We ran r2SCAN meta-GGA on Ba2RuZnO6 (space group Fm-3m) (+1% uniaxial strain along [111]) (remark: not the ground state) and found that its net magnetization is 0.2 μB per atom.

We ran DFT-LDA on AuAg5Ti2 (space group Cmmm) and found that its net magnetization is 0.1 μB per atom.

When Ir2Co5NiGe4 (space group Fmm2) is calculated with r2SCAN meta-GGA, the net magnetization is 0.6 μB per atom.

When AlCrSe3 (space group Cmc2_1) is calculated with HLE17, the net magnetization is 0.6 μB per atom.

We ran DFT (PBEsol) on AlMn2Mo (space group Fm-3m) (-4.5% biaxial strain parallel to (001)) and found that its net magnetization is 0.2 μB per atom.

We ran optB86b-vdW on Mn2GeSe4 (space group Cmmm) (remark: not the ground state) and found that its net magnetization is 0.0 μB per atom.

When SnRuCo2 (space group Fm-3m) is calculated with DFT (PBEsol), the net magnetization is 1.0 μB per atom.

When Cu2SnGeO6 (space group Pmm2) is calculated with rSCAN (remark: not the ground state), the net magnetization is 0.2 μB per atom.

When ErMg3 (space group Fm-3m) is calculated with SOGGA, the net magnetization is 0.6 μB per atom.

When Fe2C (space group I4/mcm) (lattice parameters set to Fe2B values) is calculated with SOGGA, the net magnetization is 1.2 μB per atom. In experiments on unstrained Fe2C (ε), the saturation moment per atom is 1.15 μB.

We ran TM on GaVF6 (space group R-3) (+1.5% biaxial strain parallel to (0001)) and found that its net magnetization is 0.2 μB per atom.

We ran HSE06 hybrid DFT on Al2CuMo (space group P4/mmm) and found that its net magnetization is 0.2 μB per atom.

We ran DFT (PBEsol) on L21 Mn2TiSi and found that its net magnetization is 0.5 μB per atom.

We ran DFT-LDA on Hf4Ti (space group R-3m) and found that its net magnetization is 0.0 μB per atom.

We ran r2SCAN+rVV10 on VPbO2H (space group P4/mmm) (lattice parameters set to BaVO2H values) and found that its net magnetization is 0.4 μB per atom.

When AlB2-type CrB2 (space group P6/mmm) (+2.25% biaxial strain in the (11-20) plane) is calculated with HSE06 hybrid DFT, the net magnetization is 0.8 μB per atom.